Simulation summary

| formula | space group | functional | volume dependence of the magnetic moment, ∂ln m/∂ln V | K [GPa] |
|---|---|---|---|---|
| TaFeCoGa | F-43m | DFT-r2SCAN | 2.24 | 194 |